First-principles data

compound	symmetry	functional	result
PtTe$_{2}$Se$_{2}$	C2/m	r²SCAN+rVV10	mean Bader charge (Pt) -0.25 e; mean Bader charge (Te) 0.46 e; mean Bader charge (Se) -0.34 e
Pt$_{3}$La$_{2}$Ge	Pmm2	r2SCAN meta-GGA	mean Bader charge (La) 1.68 e; mean Bader charge (Pt) -1.08 e; mean Bader charge (Ge) -0.11 e
CoMg$_{2}$B$_{6}$	Pbam	r2SCAN meta-GGA	mean Bader charge (Mg) 1.70 e; mean Bader charge (Co) 0.26 e; mean Bader charge (B) -0.61 e
GaHg$_{2}$AgF$_{8}$	C2/m	r2SCAN meta-GGA	mean Bader charge (Ag) 0.82 e; mean Bader charge (Hg) 1.36 e; mean Bader charge (Ga) 2.20 e; mean Bader charge (F) -0.72 e